* SiS2, Se substituting for S in a sheet, 1 in 24: PBE+D4 ionization energy 5.45 eV
* ordered HfS1.5Se0.5, sheet: hybrid DFT (HSE06) ionization energy 6.65 eV
* BiSbS3, sheet: DFT-PBEsol ionization energy 5.95 eV
* SnS (Pnma), (010) surface, 4.0 Å film: DFT (LDA) ionization energy 5.29 eV; vs expt.: SnS (Pnma): ionisation energy = 4.71 eV (single crystal, 300 K, XPS)
* InGaAlAs3 (P3m1), (11-20) surface, 6.2 Å film: DFT-PBEsol ionization energy 5.14 eV
* ordered In0.75Ga0.25Se (Cm), sheet, 1 layer: HSE06@PBE (remark: doubtful) ionization energy 6.45 eV
* LaAlO3 (I4/mcm), (100) surface, 10.8 Å film: DFT-PBE ionization energy 6.13 eV
* ordered Sc0.5Al0.5N (P3m1), (11-20) facet, 6.7 Å film: DFT-PBE ionization energy 4.37 eV
* quartz (SiO2) (P3_221), (0001) facet, 7.3 Å film: PBE+D3 ionization energy 8.46 eV; vs expt.: SiO2 (amorphous): ionisation energy = 9.4 eV
* InAlN2 (Pna21), (100) surface, 5.7 Å film: DFT-PBEsol ionization energy 5.48 eV
* InSbSeTe2 (R3m), sheet, 2 layers: LAK (remark: doubtful) ionization energy 5.54 eV
* ordered Mg0.5Zn0.5O (R-3m), (10-10) facet, 4.4 Å film: DFT (LDA) ionization energy 4.54 eV
* ScGaO3 (R3c), (11-20) facet, 7.7 Å film: DFT (LDA) ionization energy 6.93 eV
* ordered In0.5Ga0.5S (R3m), sheet, 3 layers: HSE06@PBE (remark: doubtful) ionization energy 6.68 eV
* Mg2CdO3 (Immm), (010) surface, 4.4 Å film: rVV10 ionization energy 5.23 eV
* ordered In0.5Ga0.5Se (P-3m1), sheet, 2 layers: PBE+D3(BJ) ionization energy 5.50 eV